Simulation summary

Q: What does WC give for tetragonal Pd4InSn2Sb in I4/mmm, #139 (remark: doubtful)?
A: The density of states within about 0.2 eV of the Fermi level is 0.564 states/eV per atom.